Within r2SCAN, a (0001) slab of PbSn(BO3)2 in No. 148 is found to have a ΔE_ads of undissociated H2 at the r²SCAN level of -0.07 eV.
Within r2SCAN, a (01-111) slab of SrSn3Te4 in No. 166 is found to have a ΔE_ads of undissociated H2 at the r²SCAN level of -0.10 eV.
A (103) slab of Sc3SiSe2 in No. 71 was studied in r2SCAN, where its ΔE_ads of undissociated H2 at the r²SCAN level equals -0.24 eV.
Within r2SCAN, the (001) surface of Er2Co2Sn in Immm is found to have a ΔE_ads of undissociated H2 at the r²SCAN level of -0.08 eV.
A (10-10) slab of hexagonal InGaO3 was studied in r2SCAN, where its ΔE_ads of undissociated H2 at the r²SCAN level equals -0.14 eV.
Within r2SCAN, a (001) slab of SrCu9Si4 in No. 140 is found to have a ΔE_ads of undissociated H2 at the r²SCAN level of -0.08 eV.
A (001) slab of Fe5SiB2 in No. 140 was studied in r2SCAN, where its ΔE_ads of undissociated H2 at the r²SCAN level equals -0.29 eV.
Within r2SCAN, a (102) slab of CdIn2SiAs4 in No. 121 is found to have a ΔE_ads of undissociated H2 at the r²SCAN level of -0.06 eV.
A (10-1) slab of Rb2Gd2Sb2Se9 in No. 12 was studied in r2SCAN, where its ΔE_ads of undissociated H2 at the r²SCAN level equals -0.07 eV.
Within r2SCAN, a (111) slab of Sc6Mg2O in No. 225 is found to have a ΔE_ads of undissociated H2 at the r²SCAN level of -0.21 eV.
Within r2SCAN, a (310) slab of Dy2O2(SO4) in No. 15 is found to have a ΔE_ads of undissociated H2 at the r²SCAN level of -0.17 eV.
A (001) slab of ZrMoN in No. 129 was studied in r2SCAN, where its ΔE_ads of undissociated H2 at the r²SCAN level equals -0.17 eV.
A (100) slab of Li2BaSnTe4 in No. 121 was studied in r2SCAN, where its ΔE_ads of undissociated H2 at the r²SCAN level equals -0.08 eV.
A (10-10) slab of Y3GeN2 in No. 194 was studied in r2SCAN, where its ΔE_ads of undissociated H2 at the r²SCAN level equals -0.10 eV.
The (100) surface of SrPt2Zn4 in P42/mnm was studied in r2SCAN, where its ΔE_ads of undissociated H2 at the r²SCAN level equals -0.08 eV.
A (110) slab of La3SbI3 in No. 214 was studied in r2SCAN, where its ΔE_ads of undissociated H2 at the r²SCAN level equals -0.21 eV.